First-principles data

compound, system, functional, remark, result
Cd substituting for Ti at the (11-21)[1-100] symmetric tilt grain boundary in hcp Ti, "0 K tensile test normal to the GB at fixed cross section, one Cd solute per 0.25 nm² of GB, bicrystal model with 36 sites, 5.1 Å smallest width and 13 Å GB spacing, elongation relative to the clean bicrystal, tension positive", DFT-PBEsol, "a lower structure of the boundary may exist; the cell's two boundaries interact; the boundary hardly binds this guest, so it's unlikely to reach this coverage", normal stress at 0% elongation -0.5 GPa; normal stress at 3% elongation 4.3 GPa; normal stress at 6% elongation 7.9 GPa; normal stress at 9% elongation 10.7 GPa; normal stress at 12% elongation 12.6 GPa; normal stress at 15% elongation 14.2 GPa
fcc Cu bicrystal with substitutional Ru at its Σ5 (210)[001] symmetric tilt boundary, "0 K tensile test normal to the GB at fixed cross section, one Ru solute per 0.14 nm² of GB, bicrystal model with 30 sites, 3.6 Å smallest width and 12 Å GB spacing, elongation relative to the clean bicrystal, tension positive", DFT-r2SCAN, not fully relaxed, normal stress at 30% elongation 14.9 GPa
the (11-22)[1-100] symmetric tilt grain boundary in hcp Ru, "pulled along its normal at 0 K with the lateral lattice held, 44-site bicrystal 4.7 Å across at its narrowest with boundaries 13 Å apart, 450 eV cutoff, strain counted from the clean bicrystal's length, tension positive", RPBE, -, normal stress at 0% elongation -0.1 GPa; normal stress at 3% elongation 13.7 GPa; normal stress at 6% elongation 24.0 GPa; normal stress at 9% elongation 31.4 GPa; normal stress at 12% elongation 33.1 GPa
perfect crystal of fluorite CoSi2, "stretched perpendicular to the (111) plane at 0 K, zero lateral and shear strain, smallest unit cell, which cannot slip, positive values tensile", DFT-PBEsol, -, normal stress at 0% elongation 0.3 GPa; normal stress at 3% elongation 8.8 GPa; normal stress at 6% elongation 15.4 GPa; normal stress at 9% elongation 18.8 GPa; normal stress at 12% elongation 21.7 GPa; normal stress at 15% elongation 25.1 GPa
interstitial C at the Σ7 (321)[-111] symmetric tilt grain boundary in bcc W, "0 K tensile test normal to the GB at fixed cross section, one C solute per 0.38 nm² of GB, bicrystal model with 60 sites, 5.5 Å smallest width and 13 Å GB spacing, elongation relative to the clean bicrystal, tension positive", DFT-r2SCAN, not fully relaxed, normal stress at 21% elongation 21.9 GPa
the Σ11 (113)[1-10] symmetric tilt grain boundary in fluorite NiSi2, "pulled along its normal at 0 K with the lateral lattice held, 42-site bicrystal 3.8 Å across at its narrowest with boundaries 12 Å apart, 450 eV cutoff, strain counted from the clean bicrystal's length, tension positive", RPBE, "a rearranged structure's, as it has already given way in part", normal stress at 13.5% elongation 16.1 GPa; normal stress at 14.25% elongation 16.2 GPa